Computed values

Cs2SiAs2 (Ibam) by r2SCAN+rVV10 => static dielectric constant 9.2